First-principles data

Crystal & Symmetry & System & experiment & Method & Remark & Result \\
\hline
Sn$_3$ZnO$_4$ & No. 38 & - & - & HSE06+D3(BJ) & - & computed widest DOS gap near the Fermi level E$_F$ 1.293 eV; computed E$_{LUMO}$ − E$_{HOMO}$ 1.293 eV \\
Sc$_4$Al$_2$As$_5$Se & No. 1 & - & - & AM05 & doubtful: it includes the strain energy of another functional's geometry & formation enthalpy -0.98 eV atom⁻¹ \\
GaS & No. 140 & - & GaS (β): band gap = 2.5 eV (indirect) & DFT-PBEsol & - & computed electronic band gap 0.00 eV \\
FeCo$_4$Ni$_7$ & No. 2 & (001) surface plane, 18.0 Å thick layer & - & DFT-PBEsol & - & electronic DOS in a window of about ±0.2 eV centered on the Fermi energy 1.097 states/eV per atom; spin polarization around the Fermi energy -69.73 %; maximum site-projected spin moment 2.722 Bohr magnetons \\
La$_3$ZnO$_6$ & No. 36 & Al substitutional on Zn (AlZn), 1 of 4 replaced & - & hybrid DFT (HSE06) & - & electronic DOS in a window of about ±0.4 eV centered on the Fermi energy 0.438 states/eV per atom \\
CdZn3Te4 & Cm & (010) surface, 6.5 Å film & - & hybrid DFT (HSE06) & - & computed electronic band gap 2.44 eV \\
TaNbN2 & P-6m2 & (11-20) surface, 7.3 Å film & - & DFT (r2SCAN) & - & average distance from each atom to its closest neighbor 2.139 Å; geometric slab thickness excluding atomic radii 5.741 Å; shortest interatomic distance 2.037 Å \\
LiBaBi & No. 194 & neutral Ba antisite on the Li site (BaLi), 24-atom host supercell & - & DFT-PBEsol & - & mean radial displacement of the defect's first coordination shell (positive outward) 0.169 Å; maximum host-atom displacement 0.527 Å \\
HfTa$_4$C$_5$ & No. 87 & B substitutional on C (BC) (next to 2 Hf and 4 Ta), 1 of 15 replaced & - & r2SCAN+D3(BJ)+SOC & - & electronic DOS in a window of about ±0.4 eV centered on the Fermi energy 0.281 states/eV per atom \\
CaLaCuTe$_3$ & No. 63 & neutral Cu antisite on the Te site (CuTe) (6-fold site), pure-element reservoirs, 36-atom supercell & - & DFT (r2SCAN) & - & E$_f$ 4.10 eV \\
ZrPd6Ga & P4/mmm & In substituting for Pd (next to 2 Ga, 8 Pd and 2 Zr), 1 in 24 & - & PET-MAD-S 1.6 (machine-learned potential) & - & energy of substitution 0.26 eV \\
ZnAlAsSe & R3m & (11-20) surface, 8.0 Å film & - & DFT (r2SCAN) & - & CBM depth below vacuum 3.61 eV \\